Formula & System & Theory & Remark & Result \\
\hline
proton dissociation step [Sn(NH3)2(H2O)2]^2+ <=> [Sn(NH3)2(OH)(H2O)]^+ + H^+ in water & - & DLPNO-CCSD(T)/CBS//B3LYP-D4 plus ωB97M-V/SMD solvation with no outer waters and a literature proton hydration energy & the same calculation in ωB97M-V/SMD missed its lab check; the method's mean absolute error on like measurements is 4.4 log units & acid dissociation constant (pKa) at 25 °C 1.6 \\
surface reaction N2H4(ads) + F(ads) → NH2NH(ads) + HF(ads) on Mo(111) & - & harmonic transition-state theory on rev-vdW-DF2 & this method missed its lab check on barriers; a lower minimum lies just before the saddle & log10 of the forward rate coefficient in s⁻¹ per surface site at 200 °C, for unit coverages of the reactants 7.4; log10 of the forward rate coefficient in s⁻¹ per surface site at 300 °C, for unit coverages of the reactants 8.4; log10 of the forward rate coefficient in s⁻¹ per surface site at 400 °C, for unit coverages of the reactants 9.0 \\
single Au atom adsorbed at a close-packed step of Cu(100) & - & transition-state theory on PBEsol with r2SCAN+rVV10's prefactor & the same calculation in r2SCAN+rVV10 missed its lab check on barriers & Γ_hop per path on the terrace at 25 °C 74 s⁻¹; Γ_hop per path on the terrace at 100 °C 9300 s⁻¹; Γ_hop per path on the terrace at 250 °C 2.3e+06 s⁻¹; Γ_hop per path on the terrace at 400 °C 4.9e+07 s⁻¹ \\
a-InGaZnO4 model prepared by cooling at 270 K/ps & Zn atom (bonded to 5 O at 1.97 to 2.28 Å), pristine structure from quench run 7 & LAK on r2SCAN geometries & such values missed their lab check; a learned potential made the glass & C_Q (e²qQ/h) of ⁶⁷Zn -15.7 MHz \\
the reaction SiH3CH3* → CH3* + SiH3* on Si-terminated ZrSi2(021) (axes c < a < b) & - & RPBE//rev-vdW-DF2 & not checked against measurements & reaction energy for separately adsorbed reactants and products -1.02 eV \\
[In(C4H3O4)(OH)(H2O)4]+ in water & octahedral, singlet, ligand bound by 1 carboxyl O, protonated at carboxyl O; ligand, in any protonation state: maleate & ωB97M-V/SMD//B3LYP-D4 with 12 explicit outer waters & - & total IAO charge of the explicit outer hydration shell 0.37 e \\
La-doped tetragonal (P42/nmc) ZrO2 with La on 12.5% of cation sites and compensating vacancies on 3.12% of O sites & Zr28La4O62 SQS supercell, one configuration, matched to the polar phase's (111) plane at 0% biaxial strain, own lowest-energy orientation & r2SCAN & the same calculation in r2SCAN+rVV10 missed its lab check; the tetragonal cell is distorted, and is tetragonal only on average & average clamped static dielectric constant 45.2; zero-frequency out-of-plane permittivity, strain-clamped, with the fourfold axis roughly 55° from the film normal 38.9; minimum principal static dielectric constant (clamped, constant strain) 26.3; intermediate principal static dielectric constant (strain-clamped) 43.1; largest principal static relative permittivity ε^S 66.1 \\
adsorbed Si(CH3)3 on Ru(0001) & - & r2SCAN+rVV10//rev-vdW-DF2 & the same calculation in rev-vdW-DF2 missed its lab check & E_f [CH4(g)/SiH4(g)/H2(g) reference] -0.76 eV \\
bare α-Al2O3(0001) & F atom (bonded to Al of the surface; F-surface Al 1.64 Å) of reacted MoF6 (split into F4Mo (on Al and O) and 2 × F (on Al)), coverage 0.73 per nm² & r2SCAN+rVV10 & other products may be lower & vertical distance above the highest heavy atom of the adsorbate-free surface 2.3 Å \\
tetragonal (P42/nmc) ZrO2 with La on 6.25% of the cation sites, Si on 3.12% of the cation sites and compensating vacancies on 1.56% of the O sites & stress-free, one quasi-random Zr29La2SiO63 cell & HSE06 & not checked against measurements & calculated energy gap (counting any defect levels) 5.6 eV \\
the gas-phase dissociative electron attachment e⁻ + S(OH)2 → S(OH)⁻ + OH & - & PBE0-D3(BJ)//ωB97X-D3(BJ) & not checked against measurements & thermodynamic energy threshold E_thr at 0 K 1.60 eV \\
amorphous ternary oxide containing indium and gallium in a mole ratio of 2 to 1 & In atom (neighbours O at 2.12, 2.12, 2.13, 2.21 and 2.21 Å; nearest metal In at 3.15 Å; 2.12 Å from the defect) at an O vacancy (charge +1; the missing O was bonded to 2 In and 1 Ga; nearest metals In at 1.8 Å, In at 2.1 Å, Ga at 2.6 Å, Ga at 3.2 Å and Ga at 3.4 Å) & HSE06 on r2SCAN geometries & not checked against measurements; a learned potential made the glass; this method's Ga and In couplings were 30 to 70% too small in two measured radicals; the isotropic part lacks core polarization; this form is never the stable one in HSE06 & isotropic hyperfine interaction with the indium-115 nucleus 445 MHz; smallest-magnitude principal value of the ¹¹⁵In hyperfine tensor 410 MHz; ¹¹⁵In A-tensor principal value (middle by absolute value) 414 MHz; principal ¹¹⁵In hyperfine coupling constant of greatest magnitude 511 MHz \\
initially bare amorphous HfO2, after replacing 7.5 O per nm² by 2 F each & reaction O(surface) + F2(g) → 2 F(surface) + 1/2 O2(g), 1.20 nm² cell & HSE06//r2SCAN+rVV10 & not checked against measurements; a rebuilt layer, which a real surface needn't reach; one patch of a glass that a learned potential made; the slab may be too thin & mean energy change of the reaction on going from zero to this coverage -4.89 eV \\
Mg and W co-doped wurtzite GaN (6.25% and 2.08% of cation sites, respectively) & zero external stress, random alloy modelled by one Ga44Mg3WN48 SQS, no domain walls & HSE06 & not checked against measurements & stress-form piezoelectric constant (e33) 0.80 C/m²; stress-form piezoelectric constant (e31) -0.42 C/m²; stress-form piezoelectric constant (e15) -0.27 C/m²; piezoelectric stress constant e31,f of a clamped thin film -0.63 C/m² \\
methylated amorphous SiO2 with 2.8 Si-CH3/nm² and 1.4 OH/nm² (model of SiOCH) & reaction O-H* + Si2Cl6 → O-Si(SiCl3)Cl2* + HCl at a full inhibitor layer of (dimethylamino)trimethylsilane (bound by SiMe3(NMe2) + H* → SiC3H9* + C2H7N; 0.7 per nm²), surface cell area 1.45 nm², p = 10 Pa & transition-state theory on HSE06-D3(BJ)//r2SCAN+rVV10 & not checked against measurements; one patch of a glass that a learned potential made; the slab may have a lower form; with estimated vibrations & Arrhenius activation energy at 400 °C, relative to the adsorbed state 1.40 eV; log10 of the rate constant from the adsorbed state in s⁻¹ at 400 °C 1.1; decadic logarithm of the reverse reaction rate constant, k in s⁻¹, at 400 °C 2.1; E_A (Arrhenius) for volatile product desorption at 400 °C 0.21 eV; log10 of the desorption rate constant of the gaseous product in s⁻¹ at 400 °C 12.8; log10 of the reaction probability at 400 °C -11.8 \\
gas-phase reaction TiH(OMe)3 → Ti(OMe)3 + H & - & a collision-limit estimate on ωB97M(2)//PBE0-D3(BJ) & not checked against measurements & log10 of the upper limit to the high-pressure-limit rate constant (s⁻¹) at 200 °C -9.3; log10 of the upper limit to the high-pressure-limit rate constant (s⁻¹) at 300 °C -4.5; log10 of the upper limit to the high-pressure-limit rate constant (s⁻¹) at 400 °C -1.1 \\